Simulation summary

| Formula | Space group | Theory | Remark | ΔE_f [eV per atom] | observed |
|---|---|---|---|---|---|
| ordered Al0.6Ga0.4N | #119 | SevenNet-l3i5 (machine-learned potential) | - | -1.07 | - |
| Ti2CoZn | #123 | DFT-LDA | doubtful: it includes the strain energy of another functional's geometry | -0.29 | - |
| PbZn4Te5 | I4/mmm | DFT (PBEsol) | - | -0.13 | - |
| α-V2O5 | Pmmn | HSE06+D3(BJ) | - | -2.26 | formation enthalpy = -2.311 eV/atom (298 K) |
| V5Ge | P-62m | OFR2 | doubtful: it includes the strain energy of another functional's geometry | 0.01 | - |
| carbon dioxide (CO2) | #136 | PBEsol+D3 | - | -1.20 | - |
| Sc2CrPt9 | #123 | PET-OMat-S (machine-learned potential) | - | -0.77 | - |
| Ti3S3Se2Te | P3m1 | MACE-MPA-0 (machine-learned potential) | doubtful: it includes the strain energy of another functional's geometry | -1.12 | - |
| NaCrSe2 | #164 | DFT (PBEsol) | - | -0.77 | - |
| AuSb3O6 | #10 | SevenNet-l3i5+D3(BJ) (machine-learned potential) | - | -0.94 | - |
| Pt2NiCuAl6 | #38 | r2SCAN meta-GGA | - | -0.62 | - |
| RuRhCo4 | #12 | DFT-LDA | doubtful: it includes the strain energy of another functional's geometry | 0.55 | - |
| NiMn2NbO6 | #1 | r2SCAN meta-GGA | - | -2.14 | - |
| ordered Mg1.5Cd0.5Ag | #123 | DFT-LDA | doubtful: it includes the strain energy of another functional's geometry | -0.22 | - |
| TaNb2W4Mo | R-3m | DFT (PBEsol) | - | -0.06 | - |
| Sr6ZnIn | #65 | DFT (PBEsol) | - | -0.15 | - |